DFT results

Crystal, Method, Length of the first reactant's rhenium–chlorine bond undergoing reaction [Å], "Re-Cl Mayer BO (reacting bond, reactant 1)", Hirshfeld stockholder charge of the first reactant's rhenium atom [e]
gas-phase insertion pathway from ReCl5 + SiF2 to Re(SiClF2)Cl4, ωB97X-D3(BJ), 2.29, 1.04, 0.46